First-principles data

transition-state theory on rev-vdW-DF2//r²SCAN+rVV10 predicts that the reaction [C10H22Si]H* + RuO4 → [C10H22Si]ORuO2(OH)* at a full inhibitor layer of (dimethylamino)dimethyl(octyl)silane (bound by SiMe2(nOct)(NMe2) + H* → SiC10H23* + C2H7N; 0.7 per nm²) on amorphous SiO2 with a methylated surface, used as a model of SiOCH, having 2.8 Si-CH3 and 1.4 OH per square nanometer (supercell area 1.45 nm², p_gas = 10 Pa) (remark: not checked against measurements; one patch of a glass that a learned potential made; the slab may have a lower form; with estimated vibrations) has an Arrhenius parameter Ea for the rate constant from the adsorbed state at 250 °C of 0.84 eV, a common logarithm of the forward reaction rate coefficient (per second, from the adsorbed state) at 250 °C of 4.0, a log10(k_−1/s⁻¹) for the reverse step at 250 °C of 3.0 and a log10(forward TOF / s⁻¹) at 250 °C, without the back reaction of -4.9.